{"compound": "monoclinic zirconium(IV) oxide", "space_group": "P2_1/c", "system": "H_i-Sc_Zr pair, charge -1, spin 1/2, about C1 symmetry, nucleus: Zr with 7 O at 2.04 to 2.29 Å, 3.39 Å from the atom with the most spin", "method": "HSE06", "remark": "hardly checked against measurements for such a metal; this charge is never the stable one; much of the isotropic part may be the PAW potential's error; the isotropic part is numerically unsure by about 3 MHz; the orbital term is left out, and may be large; the isotropic part lacks core polarization", "⁹¹Zr isotropic hyperfine coupling constant [MHz]": 10.7}
{"compound": "HfZrO4", "space_group": "Pc", "system": "Si on Hf's site next to Si on Hf's site, polar orthorhombic phase, Hf and Zr in alternate (001) planes, charge +1, spin 1/2, about C1 symmetry, nucleus: Zr with 7 O at 2.09 to 2.29 Å, 3.7 Å from the atom with the most spin", "method": "HSE06", "remark": "a lower, rearranged state exists; the isotropic part is numerically unsure by about 3 MHz; the isotropic part lacks core polarization", "⁹¹Zr isotropic hyperfine coupling constant [MHz]": 2.49}